Computed values

DFT (PBEsol) predicts that mercury lead telluride (Hg3PbTe4) (Pm-3m) (remark: doubtful: the cell and its end members may not have kept one structure) has an alloy formation enthalpy from the Fm-3m parent compounds PbTe and HgTe of 46.14 meV atom⁻¹.